DFT results

At the HSE06 level, Sc4CuAuAg6 in #107 (remark: doubtful: it includes the strain energy of another functional's geometry) shows a formation energy referenced to the P4mm phases of Sc2AuAg3 and Sc2CuAg3 of -1.315 meV/atom.